Calculated properties

We ran PBEsol on HSE06 geometries on interstitial H (charge +1; 2.6 Å into the amorphous Al2O3 from the interface at the Ga face (0001) of GaN; nearest its centre are H at 0.0 Å, O at 1.0 Å and Al at 2.3 Å) in a stack of Al2O3-covered GaN(0001) (remark: atoms' shifts narrowly missed their lab check; one small model of the interface; the glass has partly ordered) and found that its initial-state contribution to the defect-induced Al 2p binding-energy shift ΔE_B of an individual atom 3.2 Å from the defect center (algebraically higher of 2 distinct shifts at that distance) is 0.50 eV, its defect-induced initial-state Al 2p CLS of a single atom at 3.3 Å from the centre of the defect is 0.30 eV and its defect-induced initial-state O 1s CLS of a single atom at 3.3 Å from the centre of the defect is 0.49 eV.
When an O vacancy (charge -2; 5.2 Å into the amorphous Al2O3 from the interface; nearest its centre are Al at 1.6 Å, Al at 1.8 Å and Al at 2.2 Å) in a stack of a-Al2O3 on a-SiO2 is calculated with PBEsol on HSE06 geometries (remark: atoms' shifts narrowly missed their lab check; one small model of the interface), the defect-induced initial-state Al 2p CLS of a single atom at 1.6 Å from the centre of the defect is -1.68 eV, the defect-induced initial-state Al 2p CLS of a single atom at 1.8 Å from the centre of the defect is -1.21 eV, the defect-induced initial-state Al 2p CLS of a single atom at 2.2 Å from the centre of the defect is -0.48 eV, the defect-induced initial-state Al 2p CLS of a single atom at 2.3 Å from the centre of the defect is -0.85 eV, the defect-induced initial-state O 1s CLS of a single atom at 2.4 Å from the centre of the defect is -0.61 eV and the defect-induced initial-state O 1s CLS of a single atom at 2.6 Å from the centre of the defect is -0.54 eV.
We ran PBEsol on r2SCAN geometries on an O vacancy (3.7 Å into the amorphous Al2O3 from the electrode's outer plane; nearest its centre are Al at 1.7 Å, Al at 1.8 Å and Al at 1.9 Å) in a stack of amorphous Al2O3 layer between (110)-oriented molybdenum electrodes with an additional 6.2 oxygen atoms per square nanometre (remark: atoms' shifts narrowly missed their lab check; one small model of the interface; the stack has a lower, rebuilt form) and found that its defect-induced initial-state Al 2p CLS of a single atom at 3.2 Å from the centre of the defect is -0.02 eV, its defect-induced initial-state O 1s CLS of a single atom at 3.4 Å from the centre of the defect is 0.03 eV and its defect-induced initial-state Al 2p CLS of a single atom at 3.7 Å from the centre of the defect is 0.00 eV.